First-principles data

According to HISS, a substitutional chlorine impurity (Cl_O) in low-density (5.24 g cm⁻³) amorphous InGaZnO₄ (remark: a learned potential made the glass; not checked against measurements) has an RMS deviation of the O vacancy filling reaction energy from its site average (source ½Cl₂, q = 0 unfilled and +1 filled, electron chemical potential at the CBM) of 0.60 eV and an RMS deviation of the O vacancy filling reaction energy from its site average (source ½Cl₂, q = +2 unfilled and +1 filled, electron chemical potential at the CBM) of 0.53 eV.